Computed values

Crystal & Symmetry & Case & Method & Result \\
\hline
hexagonal silicon carbide (SiC) & P6$_{3}$mc & 6H structure, (0001)[2$\bar{1}$$\bar{1}$0] shear strain applied, other strain components free to relax & DFT-r2SCAN & lowest Christoffel eigenvalue ρv² over all propagation directions at 28% shear strain 35.7 GPa \\
Cu3Sn & Pmmn & D0a structure, axes b < c < a, in tension along [100], other stresses relaxed & DFT-r2SCAN & stiffness of the softest long-wavelength acoustic mode at a tensile strain of 8.8% 14.4 GPa \\
cubic scandium nitride (ScN) & Fm$\bar{3}$m & under (001)[110] shear, all other stress components relaxed & DFT-r2SCAN & lowest Christoffel eigenvalue ρv² over all propagation directions at 14% shear strain 88.6 GPa; lowest Christoffel eigenvalue ρv² over all propagation directions at 17.5% shear strain 61.4 GPa \\
cubic scandium trialuminide (Al$_{3}$Sc) & Pm$\bar{3}$m & L1_2 phase, under uniaxial tensile stress along [221] & DFT-r2SCAN & stiffness of the softest long-wavelength acoustic mode at a tensile strain of 15% 7.0 GPa \\
orthorhombic hafnium oxide (HfO$_{2}$) & Pca2$_{1}$ & polar orthorhombic structure with a > c > b, pulled along [010], all other stress components relaxed to zero & DFT-r2SCAN & stiffness of the softest long-wavelength acoustic mode at a tensile strain of 15% 4.4 GPa \\